HISS run on SrY4In5 [P4/mmm], (110) surface, 5.3 Å film finished: electron work function = 3.47 eV
HSE06 run on ZnCd5Se5Te [Pmm2], neutral missing cadmium atom (site 3 of 5), 24-atom cell finished: mean outward displacement of first-shell atoms from the defect site = -0.391 Å, maximum host-atom displacement = 1.199 Å
HSE06 run on V3B2 [P4/mbm], substitutional antimony on the vanadium site (12-fold site), 1 in 18 finished: electronic DOS in a window of about ±0.4 eV centered on the Fermi energy = 0.253 states/eV per atom
r²SCAN+SOC run on Ga4Pt3IrLa2 [C222], substitutional lead on the gallium site (site 2 of 3), 1 in 12 finished: ΔE_sub = 1.25 eV
mBEEF run on PrTiGe [P4/nmm] finished: electronic DOS in a window of about ±0.2 eV centered on the Fermi energy = 1.118 states/eV per atom, DOS spin polarization near EF = 59.57 %, maximum local spin moment = 2.365 μB
HSE06 run on MgNiO2 [Pmmm], Mn substituting for Ni, 1 in 8 finished: theoretical largest eigenvalue gap in the neighborhood of the Fermi level = 3.521 eV, theoretical E_LUMO − E_HOMO = 3.521 eV, total spin moment ms of the cell = 3 μB, maximum local spin moment = 4.331 μB
PBEsol run on IrMnSrP2(100) surface [I-4m2], 7.9 Å film finished: surface energy per unit area = 1.44 J/m^2
r2SCAN run on TaNb5Ir2 [P-4m2], neutral Nb vacancy (site 1 of 2), 32-atom cell, from the pure elements finished: formation energy E_f = 3.30 eV
r2SCAN run on Pd2Sc3Mg, (110) thin film, about 12 Å thick finished: electronic DOS in a window of about ±0.2 eV centered on the Fermi energy = 0.826 states/eV per atom
rev-vdW-DF2 run on AlSiO3 [P-31m] (remark: doubtful: it includes the strain energy of another functional's geometry) finished: E_f = -2.89 eV atom⁻¹
PBEsol run on In2Al2BAs5 [R3m] (remark: without LO-TO splitting) finished: highest phonon wavenumber at q = 0 (without LO–TO splitting) = 615 1/cm
optPBE-vdW run on ordered Cd0.2Zn0.8O [I-4] (remark: doubtful: it includes the strain energy of another functional's geometry) finished: E_f = -1.50 eV atom⁻¹